When triclinic silver palladium gold bromide Ag2PdAuBr6 in P1 is calculated with r2SCAN+rVV10, the E above hull is 56 meV/atom, the cohesive energy Ec is 2.65 eV/atom, the density is 6.20 g cm⁻³ and the spin-orbit-corrected formation energy per atom is -0.291 eV/atom. When tetragonal LaCeSe2F2 in P4mm is calculated with r2SCAN, the calculated direct gap Eg^dir is 0.61 eV. We ran r2SCAN+rVV10 on Cs4ErY3Se8 in R-3m (remark: 4f levels left out) and found that its calculated band gap is 2.13 eV. We ran r2SCAN+rVV10 on KAlTe2 in I4/mcm and found that its in-plane (ab) electron effective mass is 0.38 m_e and its conduction-band effective mass along c is 0.32 m_e. When GdDyZn2As2O2 in P4mm is calculated with r2SCAN, the VB1–VB2 splitting in the spin channel of the VBM is 0.00 eV. When orthorhombic intermetallic Ca2Au5Al3 in Cmc2_1 is calculated with r2SCAN, the DOS at the Fermi level is 0.35 per eV per atom. We ran r2SCAN+U on Pu2(SO4)3 in C2/c and found that its enthalpy of formation is -2.27 eV/atom. We ran r2SCAN on LaMoB3 in P21/m and found that its L* is 76, its color coordinate a* is 1, its b* value is 0.00 and its chroma in the CIE L*a*b* colour space is 1.